Calculated properties

formula; case; method; shortest Al_ads–O_surf bond distance [Å]; largest change in Al-C bond length on adsorption [Å]
AlMe3 adsorbed on α-cristobalite SiO2(101) with 4.9 Si-H per nm²; molecularly adsorbed at 0.61 per nm²; r2SCAN+rVV10; 2.20; 0.020